Simulation summary

gaseous MgCp(iPr), name: (cyclopentadienyl)(isopropyl)magnesium
functional: ωB97X-D3(BJ)
Hirshfeld charge of the magnesium atom: 0.53 e
Cp ligand charge (Hirshfeld): -0.21 e
iPr group charge (Hirshfeld): -0.31 e